transition-state theory on r²SCAN+rVV10 gives the reaction Mo(C6H6)2 → Mo(C6H6)* + C6H6* at a full inhibitor layer of acetylacetone (enol) (bound by Hacac → C5H7O2* + ½ H2; 2.7 per nm²) on clean W(110) (1.48 nm² cell, gas at 10 Pa) (remark: not checked against measurements; a structure isn't fully relaxed; from a constrained structure, not a true saddle; the final products' energy is unknown; the inhibitors move aside, over an unknown barrier; with estimated vibrations) a log10 of the site-normalised net rate (s⁻¹) at 150 °C, parallel reactions not considered of -63.0, a log10 of the site-normalised net rate (s⁻¹) at 250 °C, parallel reactions not considered of -51.2 and a log10 of the site-normalised net rate (s⁻¹) at 350 °C, parallel reactions not considered of -43.2. transition-state theory on ωB97M-V//r²SCAN+rVV10 gives the reaction OH* + Hacac → acac* + H2O (Hacac = acetylacetone (enol)) on amorphous HfO₂ with 6.7×10¹⁴ OH/cm² (1.19 nm² cell, gas at 10 Pa) (remark: r2SCAN+rVV10 missed its lab check on sticking probabilities; one patch of a glass that a learned potential made) a log10 of the site-normalised net rate (s⁻¹) at 150 °C, parallel reactions not considered of 4.4, a log10 of the site-normalised net rate (s⁻¹) at 250 °C, parallel reactions not considered of 4.4, a log10 of the site-normalised net rate (s⁻¹) at 350 °C, parallel reactions not considered of 4.3 and a log10 of the site-normalised net rate (s⁻¹) at 450 °C, parallel reactions not considered of 4.3. transition-state theory on r²SCAN+rVV10 gives the reaction Mo(CO)6 → Mo(CO)5* + CO at a full inhibitor layer of benzotriazole (bound by benzotriazole + NH2* → C6H4N3* + NH3; 3.4 per nm²) on amorphous Si3N4 with 4.3 NH2 and 4.3 NH per nm² (1.16 nm² cell, gas at 10 Pa) (remark: not checked against measurements; a higher saddle may lie on the way; from a constrained structure, not a true saddle; its edge-sharing tetrahedra may be unusually reactive; one patch of a glass that a learned potential made; the constraint may raise the top; the slab has a lower form; with estimated vibrations) a log10 of the site-normalised net rate (s⁻¹) at 150 °C, parallel reactions not considered of -32.5, a log10 of the site-normalised net rate (s⁻¹) at 250 °C, parallel reactions not considered of -26.3 and a log10 of the site-normalised net rate (s⁻¹) at 350 °C, parallel reactions not considered of -22.1. transition-state theory on rev-vdW-DF2//r²SCAN+rVV10 predicts that the reaction Ru(C6H6)(chd) → Ru(C6H6)* + chd (Ru(C6H6)(chd) = (benzene)(1,3-cyclohexadiene)ruthenium) on amorphous WO₃ slab with a surface OH density of 4.1 per nm², modeling the native oxide on tungsten (1.46 nm² cell, gas at 10 Pa) (remark: this method missed its lab check on sticking probabilities; a lower path may exist; from a constrained structure, not a true saddle; its electronic state is in doubt; may be too low, as electrons probably enter the slab's coarsely sampled conduction band; one patch of a glass that a learned potential made; with estimated vibrations) has a log10 of the site-normalised net rate (s⁻¹) at 150 °C, parallel reactions not considered of -11.8, a log10 of the site-normalised net rate (s⁻¹) at 250 °C, parallel reactions not considered of -9.8, a log10 of the site-normalised net rate (s⁻¹) at 350 °C, parallel reactions not considered of -8.4 and a log10 of the site-normalised net rate (s⁻¹) at 450 °C, parallel reactions not considered of -7.4. transition-state theory on HSE06-D3(BJ)//r²SCAN+rVV10 gives the reaction O-H* + CoCp2 → O-Co(C5H5)* + CpH (CoCp2 = bis(cyclopentadienyl)cobalt) at a full inhibitor layer of bis(dimethylamino)dimethylsilane (bound by SiMe2(NMe2)2 + H* → SiC4H12N* + C2H7N; 2.1 per nm²), less one molecule per cell, on amorphous SiO₂ with 4.1×10¹⁴ OH/cm² (1.45 nm² cell, gas at 10 Pa) (remark: not checked against measurements; from a constrained structure, not a true saddle; one patch of a glass that a learned potential made; the reference layer relaxed to a lower form; the slab has a lower form; with estimated vibrations) a log10 of the site-normalised net rate (s⁻¹) at 150 °C, parallel reactions not considered of -12.1, a log10 of the site-normalised net rate (s⁻¹) at 250 °C, parallel reactions not considered of -10.0 and a log10 of the site-normalised net rate (s⁻¹) at 350 °C, parallel reactions not considered of -8.5. transition-state theory on rev-vdW-DF2//r²SCAN+rVV10 gives the reaction [C2H5O]* + Ru(EtCp)2 → EtCp* + [C2H5O]Ru(EtCp) (Ru(EtCp)2 = bis(ethylcyclopentadienyl)ruthenium) at a full inhibitor layer of ethanol (bound by EtOH → C2H5O* + ½ H2; 4.7 per nm²) on clean Cu(111) (1.48 nm² cell, gas at 10 Pa) (remark: not checked against measurements; from a constrained structure, not a true saddle; with estimated vibrations) a log10 of the site-normalised net rate (s⁻¹) at 150 °C, parallel reactions not considered of -22.1, a log10 of the site-normalised net rate (s⁻¹) at 250 °C, parallel reactions not considered of -17.5 and a log10 of the site-normalised net rate (s⁻¹) at 350 °C, parallel reactions not considered of -14.6. transition-state theory on rev-vdW-DF2//r²SCAN+rVV10 gives the reaction Ru(tmm)(CO)3 → Ru(tmm)(CO)2* + CO* (Ru(tmm)(CO)3 = tricarbonyl(trimethylenemethane)ruthenium) at a full inhibitor layer of 3-hexyne (bound by hexyne → C6H9* + ½ H2; 3.2 per nm²) on clean Ru(0001) (1.57 nm² cell, gas at 10 Pa) (remark: not checked against measurements; with estimated vibrations) a log10 of the site-normalised net rate (s⁻¹) at 150 °C, parallel reactions not considered of -21.3, a log10 of the site-normalised net rate (s⁻¹) at 250 °C, parallel reactions not considered of -17.5 and a log10 of the site-normalised net rate (s⁻¹) at 350 °C, parallel reactions not considered of -14.9. transition-state theory on r²SCAN+rVV10 predicts that the reaction WOCl4 → WOCl3* + Cl* (with one of the surface's O pulled off it and onto the W in the product's settled form) on amorphous Al2O3 with 7.2 OH per nm² (1.11 nm² cell, gas at 10 Pa) (remark: this method missed its lab check on sticking probabilities; a higher saddle may lie on the way; includes a surface proton's move; one patch of a glass that a learned potential made; other bonds change too; the product can fall back, so it assumes a further step that takes 1 s; the slab has a lower form; with estimated vibrations) has a log10 of the site-normalised net rate (s⁻¹) at 150 °C, parallel reactions not considered of 4.1, a log10 of the site-normalised net rate (s⁻¹) at 250 °C, parallel reactions not considered of 3.9, a log10 of the site-normalised net rate (s⁻¹) at 350 °C, parallel reactions not considered of 2.7 and a log10 of the site-normalised net rate (s⁻¹) at 450 °C, parallel reactions not considered of 0.3. transition-state theory on rev-vdW-DF2//r²SCAN+rVV10 gives the reaction Mo(cht)(CO)3 → C10H7MoO3* + H* (by C-H scission, on the surface's metal atoms; Mo(cht)(CO)3 = tricarbonyl(cycloheptatriene)molybdenum) at a full inhibitor layer of butanethiol (bound by BuSH → C4H9S* + ½ H2; 5.6 per nm²), less one molecule per cell, on TiN(100) (clean surface) (1.78 nm² cell, gas at 10 Pa) (remark: not checked against measurements; from a constrained structure, not a true saddle; the final products' energy is unknown; the inhibitors move aside, over an unknown barrier; the reference layer relaxed to a lower form; with estimated vibrations) a log10 of the site-normalised net rate (s⁻¹) at 150 °C, parallel reactions not considered of -38.8, a log10 of the site-normalised net rate (s⁻¹) at 250 °C, parallel reactions not considered of -32.0 and a log10 of the site-normalised net rate (s⁻¹) at 350 °C, parallel reactions not considered of -27.4. transition-state theory on rev-vdW-DF2//r²SCAN+rVV10 predicts that the reaction Mo(CO)6 → Mo(CO)6* (between the inhibitors) at a full inhibitor layer of pyridine (bound by pyridine → C5H4N* + ½ H2; 4.6 per nm²), less one molecule per cell, on clean Mo(110) (1.54 nm² cell, gas at 10 Pa) (remark: not checked against measurements; from a constrained structure, not a true saddle; other bonds change too; the product can fall back, so it assumes a further step that takes 1 s; the top may be a constrained point on the way into the layer; with estimated vibrations) has a log10 of the site-normalised net rate (s⁻¹) at 150 °C, parallel reactions not considered of -0.4, a log10 of the site-normalised net rate (s⁻¹) at 250 °C, parallel reactions not considered of -0.7 and a log10 of the site-normalised net rate (s⁻¹) at 350 °C, parallel reactions not considered of -1.9. transition-state theory on optB88-vdW//r²SCAN+rVV10 predicts that the reaction AsH3 → AsH2* + H* on Ge(100)-p(2×2) (bare surface, buckled dimers) (1.28 nm² cell, gas at 10 Pa) (remark: r2SCAN+rVV10 missed its lab check on sticking probabilities; a by-product's leaving isn't counted; a lower path may exist; the product can fall back, so it assumes a further step that takes 1 s) has a log10 of the site-normalised net rate (s⁻¹) at 150 °C, parallel reactions not considered of 2.9, a log10 of the site-normalised net rate (s⁻¹) at 250 °C, parallel reactions not considered of 0.3, a log10 of the site-normalised net rate (s⁻¹) at 350 °C, parallel reactions not considered of -1.6 and a log10 of the site-normalised net rate (s⁻¹) at 450 °C, parallel reactions not considered of -2.9.